Crystal, Space group, Theory, Remark, ΔE_mix vs. F-43m SiGe and F-43m TaGe [meV atom⁻¹]
TaSiGe2, #115, HSE12s, doubtful: it includes the strain energy of another functional's geometry, 188.0